Task: estimate the transition-state theory on HSE06-D3(BJ)//r2SCAN+rVV10 result for the reaction O-SiMe3* + HfCl4 → O-HfCl3* + SiMe3Cl (inhibitor's displacement; following O-H* + SiMe3(NMe2) → O-SiMe3* + HNMe2; the grafted Si is bonded to one O of the surface) on α-cristobalite SiO2(101) with 4.9 Q3 silanols (single Si-OH) per nm² (in-plane supercell area 1.63 nm²) (remark: not checked against measurements).
Answer: log10 of the rate constant of crossing the barrier in s⁻¹ (from the adsorbed state, 400 °C) -4.2